Computed values

Zn,O-codoped wurtzite Al0.75Sc0.25N with 4.17% of the cation sites occupied by Zn and 4.17% of the anion sites by O, zero stress, one Al34Sc12Zn2N46O2 special quasirandom structure (SQS) / HSE (remark: the same calculation in r2SCAN+rVV10 missed its lab check) / optical permittivity perpendicular to c 4.59 / optical permittivity along c 4.77
GaN (wurtzite), Fe content 25% of cation sites, zero stress, one Ga36Fe12N48 special quasirandom structure (SQS) / HSE (remark: the same calculation in r2SCAN+rVV10 missed its lab check; an electronic state is unsure) / optical permittivity perpendicular to c 5.71 / optical permittivity along c 5.89
wurtzite-structure GaN containing 4.17 at.% lithium and 4.17 at.% phosphorus relative to total cations, zero stress, one Ga44Li2P2N48 special quasirandom structure (SQS) / GGA-PBEsol (remark: the same calculation in r2SCAN+rVV10 missed its lab check) / optical permittivity perpendicular to c 5.80 / optical permittivity along c 5.99
wurtzite Al0.83Sc0.17N with La on 4.17% of the cation sites, stress-free, one quasi-random Al38Sc8La2N48 cell / LDA (remark: the same calculation in r2SCAN+rVV10 missed its lab check) / optical permittivity perpendicular to c 5.24 / optical permittivity along c 5.39
wurtzite AlN:O with 6.25% anion-site substitution and 2.08% of cation sites vacant for charge compensation, (0001)-oriented film, 0% biaxial strain, Al47N45O3 supercell / r²SCAN+rVV10 (remark: this method missed its lab check) / optical permittivity perpendicular to c 4.09 / optical permittivity along c 4.26
B4-type AlN with 16.7% of its cation sites occupied by Sc, columnar dopant ordering along the c axis, no external stress, supercell composition Al40Sc8N48 / LDA (remark: the same calculation in r2SCAN+rVV10 missed its lab check) / optical permittivity perpendicular to c 4.93 / optical permittivity along c 5.15
wurtzite Al0.67Sc0.33N doped with Si (12.5% of cation sites), charge-compensated by cation vacancies (4.17% of cation sites), zero stress, one Al24Sc16Si6N48 special quasirandom structure (SQS) / r²SCAN (remark: the same calculation in r2SCAN+rVV10 missed its lab check) / optical permittivity perpendicular to c 4.99 / optical permittivity along c 5.17
wurtzite AlN with Zn on 8.33% of the cation sites and Hf on 8.33% of the cation sites, (0001) film at +1% biaxial strain, one quasi-random Al40Zn4Hf4N48 cell / GGA-PBEsol (remark: the same calculation in r2SCAN+rVV10 missed its lab check) / optical permittivity perpendicular to c 5.04 / optical permittivity along c 5.37
GaN (wurtzite), Gd content 33.3% of cation sites, (0001)-oriented film at +1% biaxial strain, single Ga32Gd16N48 special quasirandom structure / GGA-PBEsol (remark: the same calculation in r2SCAN+rVV10 missed its lab check) / optical permittivity perpendicular to c 6.89 / optical permittivity along c 6.93
ZnO (wurtzite), Ca content 8.33% of cation sites, zero stress, one Zn44Ca4O48 special quasirandom structure (SQS) / LDA (remark: the same calculation in r2SCAN+rVV10 missed its lab check) / optical permittivity perpendicular to c 4.72 / optical permittivity along c 4.80
Al0.67Sc0.33N (wurtzite), La content 8.33% of cation sites, (0001)-oriented film at -2% biaxial strain, single Al28Sc16La4N48 special quasirandom structure / LDA (remark: the same calculation in r2SCAN+rVV10 missed its lab check) / optical permittivity perpendicular to c 5.97 / optical permittivity along c 6.09
wurtzite Al0.75Sc0.25N with Hf on 8.33% of the cation sites and C on 8.33% of the anion sites, stress-free, one quasi-random Al32Sc12Hf4C4N44 cell / LDA (remark: the same calculation in r2SCAN+rVV10 missed its lab check) / optical permittivity perpendicular to c 5.73 / optical permittivity along c 6.31